Formula, System, Method, Remark, Thermochemical threshold energy at 0 K [eV]
electron-induced heterolytic cleavage ScF3 → ScF2⁺ + F⁻ in the gas phase, -, B2GP-PLYP-D3(BJ)//ωB97X-D3(BJ), not checked against measurements, 10.49
the gas-phase dissociative electron attachment e⁻ + CH2(SiMe3)2 → (CH3)3SiCH2Si(CH2)(CH3)2⁻ + H, parent molecule: bis(trimethylsilyl)methane, r2SCAN-D4//ωB97X-D3(BJ), not checked against measurements, 3.20
dissociative electron attachment to gas-phase SnH3(CF3) yielding H⁻ and SnH2(CF3), -, ωB97M-V//ωB97X-D3(BJ), not checked against measurements, 2.46
"e + HfH → Hf+ + H- + e (ion-pair production, gas phase)", -, ωB97M-V//ωB97X-D3(BJ), "not checked against measurements; includes a large, rough spin-orbit shift; spin-contaminated; an atom's spin-orbit lowering may be too small", 8.45
gas-phase dissociative electron attachment e⁻ + Co(iPr-amd) → Co⁻ + iPr-amd, "iPr-amd: N,N'-diisopropylacetamidinato", ωB97M-V//ωB97X-D3(BJ), not checked against measurements, 2.27
gas-phase DEA channel Te(SH) + e⁻ → Te⁻ + SH, -, PBE0-D3(BJ)//ωB97X-D3(BJ), not checked against measurements, 0.48
the gas-phase ion-pair formation e⁻ + StBu → (CH3)2CS⁺ + CH3⁻ + e⁻, parent molecule: tert-butanethiyl radical, ωB97M-V//ωB97X-D3(BJ), not checked against measurements, 9.77
gas-phase DI process e⁻ + Ir(CO)4 → 2e⁻ + Ir(CO)3⁺ + CO, -, r2SCAN-D4//ωB97X-D3(BJ), not checked against measurements, 9.59
electron-induced heterolytic cleavage NbCl5(PH3) → NbCl4(PH3)⁺ + Cl⁻ in the gas phase, -, r2SCAN-D4//ωB97X-D3(BJ), not checked against measurements, 6.78
the gas-phase ion-pair formation e⁻ + IrCp(CO)(py) → IrCp(py)⁻ (rearranged) + CO⁺ + e⁻, py: pyridine, B2GP-PLYP-D3(BJ)//ωB97X-D3(BJ), not checked against measurements, 15.36
gas-phase ion-pair formation e⁻ + GeH2Me2 → GeHMe2⁺ + H⁻ + e⁻, -, B2GP-PLYP-D3(BJ)//ωB97X-D3(BJ), not checked against measurements, 9.74
the gas-phase dissociative electron attachment e⁻ + SeS → Se + S⁻, -, r2SCAN-D4//ωB97X-D3(BJ), not checked against measurements, 2.01
NFBr + Br⁺ + 2e⁻ channel in the electron ionization of gas-phase NFBr2, -, r2SCAN-D4//ωB97X-D3(BJ), not checked against measurements, 12.88
the gas-phase dissociative ionization e⁻ + ZnHBr → ZnH⁺ + Br + 2 e⁻, -, r2SCAN-D4//ωB97X-D3(BJ), not checked against measurements, 12.18
dissociative electron attachment to gas-phase GeCl2I2 yielding I⁻ and GeCl2I, -, B2GP-PLYP-D3(BJ)//ωB97X-D3(BJ), not checked against measurements, -0.44
the gas-phase dissociative ionization e⁻ + Hmmp → CH3OCHC(CH3)2OH + H⁺ + 2 e⁻, parent molecule: 1-methoxy-2-methyl-2-propanol, B2GP-PLYP-D3(BJ)//ωB97X-D3(BJ), this method's mean absolute error is over its lab check's limit, 17.57
H-loss channel forming Ru(CO)2⁻ in DEA to gaseous RuH(CO)2, -, r2SCAN-D4//ωB97X-D3(BJ), not checked against measurements, 1.16
dissociative ionization of gaseous FeCl2(CO)4 by electron impact to give FeCl2(CO)3 + CO⁺ + 2 e⁻, -, PBE0-D3(BJ)//ωB97X-D3(BJ), not checked against measurements; a ground state's spin is unsure, 14.70
the gas-phase dissociative electron attachment e⁻ + Ir(EtCp)(CO)2 → Ir(CO)2⁻ + EtCp, -, PBE0-D3(BJ)//ωB97X-D3(BJ), not checked against measurements, 2.11
the gas-phase dissociative ionization e⁻ + AlCl(OH)2 → Al(OH)2⁺ + Cl + 2 e⁻, -, B2GP-PLYP-D3(BJ)//ωB97X-D3(BJ), not checked against measurements; a structure keeps a stray imaginary mode, 12.27
ZnH⁺ + I + 2e⁻ channel in electron ionization of gaseous ZnHI, -, PBE0-D3(BJ)//ωB97X-D3(BJ), not checked against measurements, 11.33
electron-induced heterolytic cleavage CaH2 → CaH⁺ + H⁻ in the gas phase, -, ωB97M-V//ωB97X-D3(BJ), not checked against measurements, 7.46
the gas-phase ion-pair formation e⁻ + Ti(vinyl)(OMe)3 → Ti(vinyl)(OMe)2⁺ (rearranged) + OCH3⁻ + e⁻, -, B2GP-PLYP-D3(BJ)//ωB97X-D3(BJ), not checked against measurements, 9.10
the gas-phase ion-pair formation e⁻ + InMe(NHMe) → InMe⁻ + NHMe⁺ (rearranged) + e⁻, -, CCSD(T)//ωB97X-D3(BJ), not checked against measurements, 7.11
the gas-phase dissociative ionization e⁻ + GeBr2I → GeBrI + Br⁺ + 2 e⁻, -, PBE0-D3(BJ)//ωB97X-D3(BJ), not checked against measurements, 13.46
Br-loss channel forming SiBr2⁻ in DEA to gaseous SiBr3, -, CCSD(T)//ωB97X-D3(BJ), not checked against measurements, 0.65
AsO2⁻ formation through loss of neutral OH in DEA to gaseous AsO2(OH), -, CCSD(T)//ωB97X-D3(BJ), not checked against measurements, -0.28
electron-induced heterolytic cleavage SnH3F → SnH2F⁺ + H⁻ in the gas phase, -, r2SCAN-D4//ωB97X-D3(BJ), not checked against measurements, 10.54
dissociative electron capture by GaCl2(OH) in the gas phase giving GaCl2 + OH⁻, -, B2GP-PLYP-D3(BJ)//ωB97X-D3(BJ), not checked against measurements, 2.50
gas-phase dissociative electron attachment e⁻ + TiCpCl3 → TiCl3⁻ + Cp, -, r2SCAN-D4//ωB97X-D3(BJ), not checked against measurements, 1.37
dissociative electron capture by TiCl(NH2) in the gas phase giving TiCl + NH2⁻, -, ωB97M-V//ωB97X-D3(BJ), not checked against measurements, 3.36
gas-phase dissociative electron attachment e⁻ + IrCp(chd) → IrCp⁻ + chd, "chd: 1,3-cyclohexadiene", PBE0-D3(BJ)//ωB97X-D3(BJ), not checked against measurements, 3.80